Simulation summary

the aqueous cleavage of the In-Sb bond of In(OH)2(H2O)-SbH2 (a cluster model of InSb) by acid hydrolysis with H3O⁺, 3 further explicit waters, etchant at 1 mol/L, hydrolysis / LC-ωPBE-D3(BJ)/SMD//B3LYP-D4 (remark: this method missed its lab check; the metal has fewer neighbors than in many solids, so may react far more easily than its film; the metal may hold too few waters; ωB97M-V's barriers on metals are below measured ones) / Gibbs energy of activation at 25 °C taken as the largest increase from the reactants or any preceding minimum: 104.7 kJ/mol / per-bond log10 TST rate (rate in s⁻¹) for 1 M etchant at T = 25 °C: -5.5
OH⁻-induced splitting of the Si–N bond of the water-solvated silicon nitride cluster SiF₃-NHSi(OH)₃, microsolvated by 3 extra waters, 1 mol/L etchant, associative route / r2SCAN-D4/SMD//B3LYP-D4 (remark: this method missed its lab check; ωB97M-V's Si-N barriers are far below those from measured etch rates) / Gibbs energy of activation at 25 °C taken as the largest increase from the reactants or any preceding minimum: 56.1 kJ/mol / per-bond log10 TST rate (rate in s⁻¹) for 1 M etchant at T = 25 °C: 3.0